formula  case  functional  spin population summed over all C atoms [electrons]  spin population summed over all O atoms [electrons]  spin population summed over all S atoms [electrons]
diamond (C)  pair made of an O substitutional and a S substitutional, net charge +1, electron spin 1/2, roughly Cs local symmetry  r2SCAN on HSE06 geometries  0.90  0.08  0.02